DFT results

Within ωB97X-D3(BJ), gaseous CH3B(CH3)PH2 is found to have a dipole moment μ of 1.31 D.